First-principles data

crystal & symmetry & functional & intrinsic coercive field [MV/cm] \\
\hline
potassium metaniobate & Amm2, orthorhombic & a switching path (energies and Berry phases in r2SCAN) & 3.7 \\
ordered Bi₆W₀.₅Mo₁.₅TeO₁₈ & P1, triclinic & a switching path (energies and Berry phases in PBEsol) & 3.8 \\
Li6Zn2Ta5Sb5O30 & P1 & a switching path (energies and Berry phases in r2SCAN) & 6.1 \\
Y₅V₂O₁₂ & P1̄, triclinic & a symmetry test for polarity (on r2SCAN+U's structure) & 0 \\
LiMoO₂ & R3̄m, rhombohedral & a symmetry test for polarity (on r2SCAN+U's structure) & 0 \\
ordered W₀.₅Mo₀.₅O₃ & R3, rhombohedral & a switching path (energies and Berry phases in r2SCAN+U) & 11.2 \\
wurtzite magnesium monoxide & - & a switching path (energies and Berry phases in r2SCAN) & 21.9 \\
Bi₄Fe₃CrO₁₂ & P1, triclinic & a switching path (energies and Berry phases in r2SCAN) & 4.0 \\